* gaseous CH3GeNO (SMILES O=C=[N][GeH3]), from the crystal with space group Pnma, 4 formula units per primitive cell: rev-vdW-DF2 permanent dipole moment 3.13 D, Ge-N bond length (avg.) 1.846 angstrom
* H2S/graphene (one molecule, free-standing sheet, one C6 ring missing, 6 rim C replaced by O): rev-vdW-DF2 on r²SCAN+rVV10 geometries (remark: r2SCAN+rVV10 missed its lab check on the few such cases measured; partly strain, at r2SCAN+rVV10's lattice constant) saddle-point energy for passage through the sheet, referenced to the gas phase 1.05 eV, energy difference between the permeation transition state and the physisorbed state 1.29 eV
* Ga2O3 in the amorphous phase, Ga atom (bonded to 4 O at 1.84 to 1.90 Å) (the higher in coupling of 2 such), pristine structure from quench run 4: r²SCAN with semicore states (remark: such values missed their lab check; a learned potential made the glass; the sign means little, as η is near 1) ⁷¹Ga quadrupolar coupling constant C_Q 16.2 MHz
* gas-phase ion-pair formation e⁻ + NbEtCl4 → NbCl4⁻ + C2H5⁺ + e⁻: ωB97M-V//ωB97X-D3(BJ) (remark: not checked against measurements; far from the other functionals) 0 K thermochemical threshold energy 6.77 eV
* outward diffusion of Cl at the Al-terminated RuAl(100) surface, 1.4 Cl atoms/nm², from its most stable site 2.15 to 4.3 Å deep to that up to 2.15 Å deep: BEEF-vdW + harmonic transition-state theory on rescaled rev-vdW-DF2 geometries and vibrations (remark: not checked against measurements; the saddle leads to a state with a displaced host atom) log10 of the rate coefficient in 1/s at 200 °C 5.7, log10 of the rate coefficient in 1/s at 300 °C 7.0, log10 of the rate coefficient in 1/s at 400 °C 7.9
* Si(111), with one F on each top Si atom, etch step (*Si)SiF3 + HF(g) → *SiH + SiF4(g) (HF breaking the last Si-Si back bond; once the site has reacted with 2 F2), 1.15 nm² cell: ωB97M-V//r²SCAN+rVV10 with a CCSD(T) cluster correction (remark: not checked against measurements; an adsorbed atom starts beneath the surface) adsorption energy E_ads prior to reaction, with negative values for exothermic adsorption -0.23 eV, ΔE (separated reactants → separated products) -2.00 eV, reaction energy to the adsorbed products, referenced to the separated reactants, excluding desorption -2.31 eV, desorption energy of the product molecule 0.30 eV
* the gas-phase dissociative electron attachment e⁻ + Ga(OH)3 → Ga(OH)2 + OH⁻: PBE0-D3(BJ)//ωB97X-D3(BJ) (remark: not checked against measurements) 0 K thermochemical threshold energy 2.59 eV
* clean W(110) surface, reaction [C5H14NSi]* + Mo(NMe2)4 → NMe2* + [C5H14NSi]Mo(NMe2)3* (Mo(NMe2)4 = tetrakis(dimethylamido)molybdenum) at a full inhibitor layer of (dimethylamino)trimethylsilane (bound by SiMe3(NMe2) → SiC5H14N* + ½ H2; 2.0 per nm²), 1.48 nm² supercell: r²SCAN+rVV10 shorter of the two reacting Mo-N distances at the TS 2.55 angstrom, longer of the two reacting Mo-N distances at the TS 3.63 angstrom, transition-state N–W distance (reacting atoms) 2.30 angstrom
* CH3CH2C(O)CHCHCHCH* → CH3CHC(O)CHCHCHCH* + H* on Ir(111): harmonic transition-state theory on optB88-vdW//rev-vdW-DF2 (remark: the same calculation in rev-vdW-DF2 missed its lab check on barriers) log10 of the forward rate constant in s⁻¹ at 200 °C 7.1, log10 of the forward rate constant in s⁻¹ at 300 °C 8.0, log10 of the forward rate constant in s⁻¹ at 400 °C 8.6, log10 of the reverse rate constant in s⁻¹ at 300 °C, per site at unit coverages 4.9
* amorphous InGaZnO4, O atom (neighbours Zn at 1.88 Å (which has 4 O), Zn at 1.90 Å (4 O), In at 2.00 Å (5 O)), defect-free, quenched sample 7, 1 eV broadening, energy scale calibrated to ZnO's measured peak: r²SCAN with half a core hole (remark: not checked against measurements; a learned potential made the glass) oxygen K-edge photoabsorption cross section at peak 1 of 4 1.15 Mb, O K-edge absorption cross section at the 2nd of 4 peaks 0.73 Mb, σ_abs at the 3rd of 4 O K-edge peaks 0.52 Mb, O K-edge XAS intensity at the top of peak 4 of 4 (as a cross section) 0.51 Mb
* reaction LuOF(g) + e⁻ → LuO⁻(g) + F(g): PBE0-D3(BJ)//ωB97X-D3(BJ) (remark: not checked against measurements) 0 K thermochemical threshold energy 4.05 eV
* YNi2Ge2 (space group I4/mmm), r²SCAN geometry: HSE06 Sharvin conductance per unit area through the (001) plane 0.763 ×10¹⁵ S/m², Sharvin conductance per unit area through the (100) plane 0.626 ×10¹⁵ S/m², Sharvin conductance per unit area through the (110) plane 0.606 ×10¹⁵ S/m², Sharvin conductance per unit area through the (101) plane 0.670 ×10¹⁵ S/m², Sharvin conductance per unit area through the (111) plane 0.630 ×10¹⁵ S/m²
* amorphous In-Ga-Zn-O (In:Ga:Zn = 1:3:6), 7 In atoms, pristine structure from quench run 3: r2SCAN (remark: not checked against measurements; a learned potential made the glass) mean initial-state In 1s BE shift of the 5 atoms with 5 O nearest neighbors (vs. the overall In mean) 0.01 eV
* bare Ru(0001), reaction [C4H7O]* + MoCl5 → Cl* + [C4H7O]MoCl4* at a full inhibitor layer of butanal (bound by butanal → C4H7O* + ½ H2; 3.8 per nm²), 1.57 nm² cell: r²SCAN+rVV10 (remark: not checked against measurements) reaction energy with the products still adsorbed, referenced to the separated reactants -3.46 eV
* bare AlN(10-10), C atom (bonded to 2 C and O) of intact adsorbed acetylacetone (enol), coverage 1.08 per nm²: r²SCAN ΔSCF on r²SCAN+rVV10 geometries (remark: not checked against measurements; at best metastable, as a reacted form is lower) C 1s XPS chemical shift with respect to the C atom of gaseous acetylacetone that is bonded to O and 2 C and lies 1.25, 1.43 and 1.50 Å from its non-hydrogen neighbours -1.88 eV, initial-state part of the C 1s shift (relative to C bonded to O and 2 C in gaseous Hacac, 1.25, 1.43 and 1.50 Å from its heavy neighbours) -0.43 eV, final-state (screening) part of the C 1s shift (relative to C bonded to O and 2 C in gaseous Hacac, 1.25, 1.43 and 1.50 Å from its heavy neighbours) -1.45 eV
* Q³ α-cristobalite SiO2(101) surface (4.9 SiOH nm⁻²), band of the bend of OH bonded to Si (the lower in wavenumber of 2 such; one mode per cell) at the reacting site before the step O-Hf(C5H5)(NMe2)2* → O-HfH(C5H5)(NMe2)* + MeN=CH2 (earlier: HfCp(NMe2)3 binds at O-H and loses NMe2 as HNMe2), cell area 1.6 nm²: PBEsol (remark: not checked against measurements; rough, from few k-points) total in-plane IR intensity per cell (both components added) 3.7 km/mol
* free-standing ZrO2 slab (parent phase: monoclinic P21/c, orientation: (100), cation layers: 6), HF adsorbed on both faces, 1 per 28 Å² on each: HSE06 on r²SCAN+rVV10 geometries (remark: not checked against measurements; sensitive to the arrangement of H) absolute vacuum-level difference between the two surfaces 0.00 eV, IP − IP_bare (each from the bulk valence band edge and averaged over both faces) 0.50 eV
* the gas-phase dissociative electron attachment e⁻ + ZrCl4(OMe2) → ZrCl3(OMe2)⁻ + Cl: ωB97M-V//ωB97X-D3(BJ) (remark: not checked against measurements; a ground state's spin is unsure; spin-contaminated) 0 K thermochemical threshold energy 3.89 eV
* amorphous In-Ga-Zn-O (In:Ga:Zn = 10:1:1), Zn atom (bonded to 4 O; 3.88 Å from the defect) at an O vacancy (charge +2; the missing O was bonded to 3 In; nearest metals In at 1.9 Å, In at 2.2 Å, In at 2.6 Å, In at 3.5 Å and In at 3.7 Å): LAK on r²SCAN geometries (remark: such values missed their lab check; a learned potential made the glass; the structure isn't a minimum in HSE06; includes a lasting rearrangement of the glass) C_Q (e²qQ/h) of ⁶⁷Zn 23.0 MHz
* neutral He atom interacting with a neutral Al atom in vacuum, state: lowest found, energy reference: free atoms: scalar-relativistic MP2 (remark: not checked against measurements) V(r = 0.05 Å) 5440.9 eV, V(r = 0.07 Å) 3502.7 eV, V(r = 0.1 Å) 2114.3 eV, V(r = 0.125 Å) 1497.1 eV, V(r = 0.15 Å) 1105.5 eV, V(r = 0.2 Å) 658.6 eV
* α-moly disilicide (space group I4/mmm), Hf substitutional on Mo (Hf_Mo): PBEsol (remark: not checked against measurements) lowest eigenvalue of the elastic dipole tensor (positive for lattice expansion) 6.9 eV, second-largest principal component of the elastic dipole tensor (positive if the defect expands the lattice) 6.9 eV, maximum eigenvalue of the elastic dipole tensor P_ij (positive = expansive) 14.2 eV
* anatase TiO2 (space group I41/amd), interstitial Li, with the pure elements as reservoirs: rev-vdW-DF2 with HSE06 band edges (remark: a lower state may be missing; not checked against measurements) defect formation enthalpy with the Fermi energy at midgap -3.26 eV, lowest-formation-energy charge state at midgap 1 e
* interstitial N at the (110) twin boundary in MnP-type NiSi, most stable interstitial site, one solute atom per 0.68 nm²: r2SCAN (remark: not checked against measurements) ΔE for moving the solute from an interstitial site in bulk NiSi to the segregation site (negative = downhill) -0.49 eV
* monoclinic (P21/c) ZrO2 with Sr on 3.12% of the cation sites and compensating vacancies on 1.56% of the O sites, clamped to the polar phase's (001) plane at +1% biaxial strain, in its own lowest orientation, one quasi-random Zr31SrO63 cell: r²SCAN+rVV10 mean atomic charge of Sr from Bader analysis 1.59 e, mean atomic charge of Zr from Bader analysis 2.68 e, mean atomic charge of O from Bader analysis -1.34 e
* Y-doped tetragonal (P42/nmc) HfO2 with Y on 6.25% of cation sites and compensating vacancies on 1.56% of O sites, epitaxially strained to the (001) plane of the polar phase at -2% biaxial strain, in its own lowest-energy orientation, single Hf30Y2O63 SQS: r²SCAN+rVV10 density 10.470 g cm⁻³, effective polar optical phonon frequency 217 cm⁻¹
* LaTiGe3 (space group P6_3/mmc), r²SCAN geometry: r2SCAN average carrier speed at the Fermi level 5.28 ×10⁵ m/s
* neutral Cr atom interacting with a neutral Sr atom in vacuum, lowest electronic state found, classical scattering, repulsive part of the potential, vs. center-of-mass energy: scalar-relativistic MP2 (remark: not checked against measurements; less sure, as one determinant describes the pair poorly; far from CCSD(T), as second order isn't enough) momentum-transport cross section for collisions at 100 eV 3.86 Å², momentum-transport cross section for collisions at 300 eV 2.42 Å², momentum-transport cross section for collisions at 1000 eV 1.31 Å², momentum-transport cross section for collisions at 3000 eV 0.651 Å²
* S_Ni substitutional defect at the coincidence-site interface of NiAl(110) and cubic (3C) SiC(111) with Si termination, interfacial solute density of one atom per 1.16 nm², 10:14 surface cells in coincidence at 10.9°, SiC side strained by 1.4% and -0.6%: RPBE (remark: the same calculation in r2SCAN missed its lab check; an idealized interface, with no sites tried inside the SiC; includes a transfer of charge that parted faces wouldn't have) change in Griffith work of interfacial separation per solute atom (Rice-Wang, negative if embrittling), solute on the SiC fracture surface -1.65 eV
* HfCp(NMe2)3 adsorbed on Si0.5Ge0.5(100)-(2×1), with one Cl on each dimer atom, associative (non-dissociative) adsorption at 0.82 nm⁻²: r²SCAN+rVV10 (remark: the gap nearly closes, so it's sensitive to the cell and method; one random arrangement of the alloy) minimum non-bonding separation of adsorbate Hf from surface Cl 4.13 angstrom, largest change in Hf-C bond length on adsorption -0.026 angstrom, largest change in Hf-N bond length on adsorption 0.011 angstrom
* a-InZnO (In:Zn = 2:1), O atom (bonded to 3 In; 3.40 Å from the defect) at interstitial H (charge +1; as a hydroxyl; nearest metals Zn at 2.3 Å, In at 2.6 Å, In at 2.7 Å, In at 2.8 Å and In at 2.8 Å): r2SCAN (remark: such values missed their lab check; a learned potential made the glass) NQCC C_Q for ¹⁷O 4.82 MHz, quadrupole asymmetry parameter η 0.61
* platinum dialuminide (space group Fm-3m), 0.2 at.% Pt-rich: PBEsol + dilute-defect thermodynamics (remark: the same calculation in r2SCAN missed its lab check on diffusion in compounds; a lower path may exist) effective diffusion activation energy at 300 °C, Pt-site vacancy mechanism, E_f + E_m 4.66 eV, total effective activation energy Q for diffusion by the Al antisite/vacancy defect pair at 300 °C, sum of formation and migration terms 5.82 eV, total effective activation energy Q for diffusion by the Pt antisite/vacancy defect pair at 300 °C, sum of formation and migration terms 4.95 eV
* H3PO4 attack on Ge(OH)3-F with Ge–F cleavage in water, microsolvated by 3 extra waters, 1 mol/L etchant, associative route: B3LYP-D4/C-PCM (remark: this method missed its lab check) G(top) − G(bottom) at 25 °C for the two points that set the ωB97M-V barrier 24.4 kJ/mol